Simulation summary

At the vdW-DF3-opt1 level, NiAs-type TiSe (space group P63/mmc) (+2% biaxial strain in the (11-20) plane) shows a density of states N(E) averaged over approximately E$_{F}$ ± 0.2 eV of 0.553 states/eV per atom, a strain energy per atom of 9.359 meV/atom and an average in-plane normal stress (+ tensile, − compressive) of 4.630 GPa.